First-principles data

MeOH adsorbed on bare hexagonal La2O3(0001), coverage 0.83 per nm², intact
functional: ωB97M-V//r²SCAN+rVV10
remark: at best metastable, as a reacted form is lower in r2SCAN+rVV10
ΔE_ads (negative means binding): -0.77 eV

Si0.5Ge0.5(100)-2×1 capped with one Cl per dimer atom, etch step (*Ge)GeCl3 + Cl(g) → *Ge• + GeCl4(g) (Cl• breaking the last Ge-Ge back bond; once the site has reacted with 2 Cl2), starting site geometry: one Ge bound to Cl (2.17 Å), Cl (2.17 Å), Cl (2.18 Å) and Ge (2.57 Å), cell area: 1.22 nm²
functional: transition-state theory on HSE06-D3(BJ)//r²SCAN+rVV10 with a CCSD(T) cluster correction
remark: this method missed its lab check on barriers; a lower path may exist; includes the strain of a crowded layer; one random arrangement of the alloy; semilocal DFT tends to lower or remove radicals' barriers; without the halogen atom's spin-orbit coupling
base-10 logarithm of the forward rate per unoccupied site in s⁻¹, from the gas at 1 Torr, 25 °C: -4.5
base-10 logarithm of the forward rate per unoccupied site in s⁻¹, from the gas at 1 Torr, 250 °C: -0.8
base-10 logarithm of the forward rate per unoccupied site in s⁻¹, from the gas at 1 Torr, 600 °C: 1.3

the reaction SiCl4* → SiCl3* + Cl* on Ni-terminated δ-Ni2Si(100) (axes b < a < c)
functional: RPBE//rev-vdW-DF2
remark: the saddle is mainly another motion than the bond's breaking
Ea from the adsorbed reactant: 0.50 eV
transition-state energy referenced to the vapour-phase reactant: 0.59 eV

alpha-Al2O3 (space group R-3c), interstitial O next to interstitial O, charge -1, spin 1/2, about C1 symmetry, nucleus: O with 3 Al at 1.80 to 1.86 Å, 2.19 Å from the atom with the most spin
functional: PBEsol on HSE06 geometries
remark: this charge is never the stable one
¹⁷O A_iso: -13.5 MHz
A_dip(¹⁷O) (A∥ = A_iso + 2A_dip): -12.9 MHz
¹⁷O quadrupole coupling constant: 3.27 MHz
site spin magnetisation (Voronoi-cell integration): 0.074 electrons

β-Si3N4(0001) (6.0 NH2/nm², 6.0 NH/nm²), C atom (in C2H4O; bonded to H, O and C, and to N of the surface) of reacted MeCHO (turned into C2H6NO (with NH2 from the slab, on Si)), adsorbate coverage of 0.67 per nm²
functional: r²SCAN ΔSCF on r²SCAN+rVV10 geometries
remark: not checked against measurements; other products may be lower
core-level C 1s binding-energy shift (relative to C bonded to H, O and C in gaseous MeCHO): -2.95 eV
initial-state part of the C 1s shift (relative to C bonded to H, O and C in gaseous MeCHO): -1.07 eV
final-state (screening) part of the C 1s shift (relative to C bonded to H, O and C in gaseous MeCHO): -1.88 eV

SiO2(101) (α-cristobalite, single SiOH: 4.9 nm⁻²), surface O atom (bonded to Si, and to Zr of the adsorbate; 0.3 Å below the adsorbate-free surface's top heavy atom) beside the adsorbed product of the step O-Zr(NMe2)3* + NH3 → O-Zr(NH2)(NMe2)2* + HNMe2 (earlier: Zr(NMe2)4 binds at O-H and loses NMe2 as HNMe2), adsorbate coverage of 0.61 per nm²
functional: HSE06 ΔSCF on r²SCAN+rVV10 geometries
remark: its lab check passed, but had no case like this; the product may have lower forms
O 1s BE (vs. E_vac of the adsorbate-free surface, one-point calibration to experiment): 536.27 eV
O 1s core-level shift with respect to the substrate line: -1.68 eV

gas-phase dissociation GaF3(NHMe2) → GaF3 + HNMe2
functional: r²SCAN-D4//ωB97X-D3(BJ)
remark: not checked against measurements
bond strength (BDE, 0 K): 1.87 eV

the aqueous cleavage of the Si-N bond of Si(NHSiH3)2F-NHSiH3 (a cluster model of silicon nitride) by H2PO4⁻, 3 further explicit waters, etchant at 1 mol/L, associative path
functional: PBE0-D3(BJ)/SMD//B3LYP-D4
remark: this method missed its lab check
free energy of the product complex with respect to the isolated reactants at 25 °C: -11.6 kJ mol⁻¹

hydroxylated m-ZrO2(-111) slab carrying 4.5 bridging OH per nm², reaction O-[C3H9Si]* + MoCl5 → O-MoCl4* + [C3H9Si]Cl at a full inhibitor layer of (dimethylamino)trimethylsilane (bound by SiMe3(NMe2) + H* → SiC3H9* + C2H7N; 3.0 per nm²), less one molecule per cell,, lateral cell area 1.33 nm², under 10 Pa of gas
functional: transition-state theory on HSE06-D3(BJ)//r²SCAN+rVV10
remark: not checked against measurements; an unconfirmed saddle; other bonds change too; with estimated vibrations
common logarithm of the forward reaction rate coefficient (per second, from the adsorbed state) at 400 °C: 3.2

amorphous SiOₓ with x = 1.5 (modelled as Si44O66), reaction Si-Si + H2O → Si-OH + H-Si of one molecule with one Si-Si bond, at one 2.33 Å bond picked as typical, with the attacked Si bonded to 3 O and 1 Si, and the leaving Si to 1 O and 3 Si at angles of 104°, 108° and 114° to the bond
functional: rev-vdW-DF2 on r²SCAN+rVV10 geometries
remark: not checked against measurements; the glass is a bond-switching model
pre-reactive complex energy relative to the separated reactants (free molecule and empty glass): -0.33 eV

p(2×2)-O/Ir(111) (0.25 ML, fcc hollow), O atom (bonded to C, and to Ir of the surface) of intact adsorbed acetic acid, adsorbate coverage of 0.98 per nm²
functional: r²SCAN ΔSCF on r²SCAN+rVV10 geometries
remark: not checked against measurements; at best metastable, as a reacted form is lower
ΔEB(O 1s) relative to C-bonded O in AcOH gas with the surface's pre-adsorption work function added: -0.48 eV
O 1s binding-energy shift excluding final-state relaxation, relative to O bound to C in gaseous AcOH and aligned to the vacuum level by adding the adsorbate-free work function: 2.47 eV
O 1s core-level shift minus its initial-state part, both relative to O bonded to C in gas-phase AcOH and with the adsorbate-free surface work function added: -2.95 eV

H at the symmetric Σ5 (310)[001] tilt GB in Mo (bcc), interstitial solute, areal density 6.37 nm⁻²
functional: r²SCAN + Landauer transport
remark: this method missed its lab check on pure metals' clean boundaries
solute contribution to the specific grain boundary resistance: 0.149 fΩ m²
areal resistance: 0.815 fΩ m²
mean reflection coefficient for electrons: 50.0 %
Landauer conductance per unit area: 0.6136 ×10¹⁵ S/m²